First-principles data

Task: estimate the r²SCAN result for Ho$_2$Ni$_3$B$_6$ (Cmmm).
Answer: nearest neighbours (B–B) 1.73 Å, nearest neighbours (Ni–B) 2.12 Å and nearest neighbours (Ho–B) 2.71 Å

Q: What does r²SCAN give for KHf$_2$N$_3$ (Cmcm)?
A: The nearest neighbours (Hf–N) is 1.98 Å and the nearest neighbours (K–N) is 2.55 Å.

Q: What does r²SCAN give for LaZn$_2$Al$_6$ (P4/mmm)?
A: The nearest neighbours (Zn–Zn) is 2.52 Å, the nearest neighbours (Zn–Al) is 2.60 Å, the nearest neighbours (Al–Al) is 2.86 Å and the nearest neighbours (La–Zn) is 3.17 Å.

Q: What does r2SCAN+rVV10 give for Sr6PdSb2 (P-62m)?
A: The nearest neighbours (Sr–Pd) is 3.23 Å and the nearest neighbours (Sr–Sb) is 3.37 Å.

Task: estimate the r2SCAN+U result for CeNi(PO$_4$)$_2$ (P-3m1).
Answer: nearest neighbours (P–O) 1.53 Å, nearest neighbours (Ni–O) 2.03 Å and nearest neighbours (Ce–O) 2.39 Å

Q: What does r²SCAN give for Ba$_2$Cu$_5$F$_{14}$ (C2/c)?
A: The nearest neighbours (Cu–F) is 1.86 Å and the nearest neighbours (Ba–F) is 2.64 Å.

Q: What does r²SCAN give for Sr$_2$AgAu$_2$ (P4/mbm)?
A: The nearest neighbours (Au–Au) is 2.86 Å, the nearest neighbours (Sr–Au) is 3.09 Å and the nearest neighbours (Ag–Au) is 3.16 Å.

Task: estimate the r²SCAN result for Mo2Ir5Pt (Amm2).
Answer: nearest neighbours (Ir–Ir) 2.70 Å, nearest neighbours (Mo–Ir) 2.71 Å and nearest neighbours (Mo–Pt) 2.72 Å

Q: What does r2SCAN+rVV10 give for C$_{22}$H$_{16}$O (P-1)?
A: The nearest neighbours (C–H) is 1.08 Å, the nearest neighbours (C–O) is 1.23 Å and the nearest neighbours (C–C) is 1.36 Å.

Task: estimate the r2SCAN+U+rVV10 result for CsLiMnCl$_4$ (P2$_1$/m).
Answer: nearest neighbours (Li–Cl) 2.31 Å, nearest neighbours (Mn–Cl) 2.34 Å and nearest neighbours (Cs–Cl) 3.32 Å

Q: What does r2SCAN+U give for Ba2MnTaO6 (I4/mmm)?
A: The nearest neighbours (Mn–O) is 1.95 Å, the nearest neighbours (Ta–O) is 1.97 Å and the nearest neighbours (Ba–O) is 2.80 Å.

Task: estimate the r2SCAN+U result for NaAgPuCl$_6$ (P-31c).
Answer: nearest neighbours (Pu–Cl) 2.62 Å, nearest neighbours (Ag–Cl) 2.76 Å and nearest neighbours (Na–Cl) 2.78 Å

Q: What does r²SCAN give for Na$_2$CdAcF$_8$ (Pmmm)?
A: The nearest neighbours (Cd–F) is 2.25 Å, the nearest neighbours (F–F) is 2.35 Å, the nearest neighbours (Na–F) is 2.40 Å and the nearest neighbours (Ac–F) is 2.49 Å.

Task: estimate the r2SCAN+rVV10 result for BaHgGa2Br8 (R-3).
Answer: nearest neighbours (Ga–Br) 2.27 Å, nearest neighbours (Ba–Br) 3.25 Å and nearest neighbours (Hg–Br) 3.74 Å

Q: What does r²SCAN give for La$_2$YAg (I4/mmm)?
A: The nearest neighbours (Y–Ag) is 3.10 Å, the nearest neighbours (La–Ag) is 3.32 Å and the nearest neighbours (La–La) is 3.56 Å.

Task: estimate the r²SCAN result for KTi3S6 (R-3, #148).
Answer: nearest neighbours (Ti–S) 2.43 Å and nearest neighbours (K–S) 3.23 Å

Task: estimate the r²SCAN result for CaMg2Zn2Sn2 (R-3m).
Answer: nearest neighbours (Zn–Zn) 2.61 Å, nearest neighbours (Mg–Zn) 2.74 Å, nearest neighbours (Zn–Sn) 2.85 Å and nearest neighbours (Ca–Sn) 3.30 Å

Task: estimate the r²SCAN result for La$_3$Rh (Cmcm).
Answer: nearest neighbours (La–Rh) 2.93 Å

Task: estimate the r2SCAN+rVV10 result for C7H4BrN (P21/c).
Answer: nearest neighbours (C–H) 1.08 Å, nearest neighbours (C–N) 1.16 Å, nearest neighbours (C–C) 1.38 Å and nearest neighbours (C–Br) 1.89 Å

Q: What does r²SCAN give for NaRu(PO$_4$)$_2$ (R-3)?
A: The nearest neighbours (P–O) is 1.48 Å, the nearest neighbours (Ru–O) is 1.93 Å and the nearest neighbours (Na–O) is 2.83 Å.

Task: estimate the r²SCAN result for Ga$_2$SbS$_4$ (P4/nnc).
Answer: nearest neighbours (Ga–S) 2.29 Å and nearest neighbours (Sb–S) 2.78 Å

Q: What does r2SCAN+U give for Li2NpO3 (Cmmm)?
A: The nearest neighbours (Li–O) is 1.89 Å and the nearest neighbours (Np–O) is 2.23 Å.

Task: estimate the r²SCAN result for Mg2FeRuAs2 (C2/m, #12).
Answer: nearest neighbours (Fe–As) 2.51 Å, nearest neighbours (Ru–As) 2.54 Å and nearest neighbours (Mg–As) 2.67 Å

Q: What does r2SCAN+rVV10 give for CuAu2InTe4 (I-42m)?
A: The nearest neighbours (Cu–Te) is 2.53 Å, the nearest neighbours (Au–Te) is 2.69 Å and the nearest neighbours (In–Te) is 2.81 Å.